Computed values

[evGW@r²SCAN] BeZnTe2 (space group P-4m2, No. 115): calculated smallest valence-to-conduction band gap at the same k-point = 2.968 eV
[r²SCAN] InGaAl4P6 (space group P3m1, No. 156), -1% (0001) biaxial strain: total (electronic + ionic) dielectric constant = 10.2
[GGA-PBEsol] Mg2Cd2HgS5 (space group Imm2, No. 44): lowest Γ-point phonon frequency excluding acoustic modes (imaginary reported as negative) = 29.44 cm^-1, average electronic part of the relative permittivity = 5.754, zero-frequency electronic refractive index (directional average) = 2.399
[GFN1-xTB (tight binding)] ordered ZrSe0.5S0.5 (space group Imma, No. 74) (remark: doubtful: it relaxed to a cell whose proportions differ from the given one's by over 8%): lowest Γ-point phonon frequency excluding acoustic modes (imaginary reported as negative) = -83.48 cm^-1
[HSE12s+SOC] Nb4TiCN4 (space group P-6m2, No. 187): electronic density of states near the Fermi level (within about 0.2 eV) = 0.363 states/eV per atom
[r²SCAN] TiIrNiZn (space group I-4m2): phonon-limited basal-plane resistivity at 300 K = 60.21 μΩ-cm, c-axis ρe-ph at 300 K = 4.848 μΩ-cm, EPC constant λ = 0.219, electron mean free path at 300 K = 9.878 nm
[r²SCAN] SrZnO2 (space group R-3m, No. 166), +2% (10-10) biaxial strain, out-of-plane dimension fixed: lowest Γ-point phonon frequency excluding acoustic modes (imaginary reported as negative) = 113.3 cm^-1, average electronic part of the relative permittivity = 3.146, zero-frequency electronic refractive index (directional average) = 1.774
[SevenNet-l3i5+D3(BJ) (machine-learned potential)] AlNbO4 (space group Cmmm, No. 65) (remark: without LO-TO splitting): highest Γ-point phonon frequency = 784 cm^-1